First-principles data

When rhombohedral YInSe₂ (R3̄m) is calculated with AFQMC on cohesion (with the RPA's size correction), the E_coh (AFQMC) is 4.59 eV/atom and the correlation share of E_coh is 35 %. We ran AFQMC on cohesion (with the RPA's size correction) on orthorhombic Mg₂WO₅ (Cmcm) and found that its E_coh (AFQMC) is 5.792 eV/atom and its correlation share of E_coh is 40 %. We ran AFQMC on cohesion (with the RPA's size correction) on orthorhombic SrZn₂O₃ (Immm) and found that its E_coh (AFQMC) is 4.23 eV/atom and its correlation share of E_coh is 39.9 %. We ran AFQMC on cohesion (with the RPA's size correction) on tetragonal KMgP (P4/nmm) and found that its E_coh (AFQMC) is 2.76 eV/atom and its correlation share of E_coh is 42.5 %. We ran AFQMC on cohesion (with the RPA's size correction) on tetragonal AgCuCdSiS₄ (I4̄) and found that its E_coh (AFQMC) is 3.68 eV/atom and its correlation share of E_coh is 44 %. We ran AFQMC on cohesion (with the RPA's size correction) on thortveitite-type zinc diphosphate and found that its E_coh (AFQMC) is 4.85 eV/atom and its correlation share of E_coh is 38 %. When trigonal CaMg₂As₂ (P3̄m1) is calculated with AFQMC on cohesion (with the RPA's size correction), the E_coh (AFQMC) is 3.279 eV/atom and the correlation share of E_coh is 38 %. When YBi(BO3)2 (R-3) is calculated with AFQMC on cohesion (with the RPA's size correction), the E_coh (AFQMC) is 6.226 eV/atom and the correlation share of E_coh is 33 %. When Mg2ZnAs2 (P3m1) is calculated with AFQMC on cohesion (with the RPA's size correction), the E_coh (AFQMC) is 2.68 eV/atom and the correlation share of E_coh is 49.4 %. We ran AFQMC on cohesion (with the RPA's size correction) on NaAl(CO3)(OH)2 (Imma) and found that its E_coh (AFQMC) is 5.06 eV/atom and its correlation share of E_coh is 33 %. We ran AFQMC on cohesion (with the RPA's size correction) on cubic Cs₂LiSbCl₆ (Fm3̄m) and found that its E_coh (AFQMC) is 3.22 eV/atom and its correlation share of E_coh is 36 %. We ran AFQMC on cohesion (with the RPA's size correction) on tetragonal CaAg₂GeSe₄ (P4̄2m) and found that its E_coh (AFQMC) is 3.388 eV/atom and its correlation share of E_coh is 43 %. When rhombohedral BaAl₂Sb₂O₇ (R32) is calculated with AFQMC on cohesion (with the RPA's size correction), the E_coh (AFQMC) is 5.38 eV/atom and the correlation share of E_coh is 37 %. We ran AFQMC on cohesion (with the RPA's size correction) on monoclinic Ca₂MoO₅ (C2) and found that its E_coh (AFQMC) is 5.68 eV/atom and its correlation share of E_coh is 45 %. When vacancy-ordered double perovskite Cs2TeCl6 (Fm-3m) is calculated with AFQMC on cohesion (with the RPA's size correction), the E_coh (AFQMC) is 2.85 eV/atom and the correlation share of E_coh is 45.7 %. When LiZnPS4 (I-4) is calculated with AFQMC on cohesion (with the RPA's size correction), the E_coh (AFQMC) is 3.46 eV/atom and the correlation share of E_coh is 43 %. We ran AFQMC on cohesion (with the RPA's size correction) on rhombohedral BaAl₂O(BO₃)₂ (R32) and found that its E_coh (AFQMC) is 6.46 eV/atom and its correlation share of E_coh is 26.6 %. We ran AFQMC on cohesion (with the RPA's size correction) on trigonal CaMg₂P₂ (P3̄m1) and found that its E_coh (AFQMC) is 3.52 eV/atom and its correlation share of E_coh is 37 %. We ran AFQMC on cohesion (with the RPA's size correction) on monoclinic sodium cyanamide (C2/m) and found that its E_coh (AFQMC) is 4.426 eV/atom and its correlation share of E_coh is 41 %. When K2LiSb (Cmcm) is calculated with AFQMC on cohesion (with the RPA's size correction), the E_coh (AFQMC) is 2.14 eV/atom and the correlation share of E_coh is 47 %. When tetragonal CaBe₂N₂ (I4/mcm) is calculated with AFQMC on cohesion (with the RPA's size correction), the E_coh (AFQMC) is 4.969 eV/atom and the correlation share of E_coh is 33 %. We ran AFQMC on cohesion (with the RPA's size correction) on monoclinic RbLiCdO₂ (C2/m) and found that its E_coh (AFQMC) is 3.30 eV/atom and its correlation share of E_coh is 47 %. We ran AFQMC on cohesion (with the RPA's size correction) on tetragonal MgAl₂GeN₄ (I4̄2m) and found that its E_coh (AFQMC) is 5.17 eV/atom and its correlation share of E_coh is 39.1 %. We ran AFQMC on cohesion (with the RPA's size correction) on Ag2MgGeTe4 (I-42m) and found that its E_coh (AFQMC) is 2.919 eV/atom and its correlation share of E_coh is 50 %.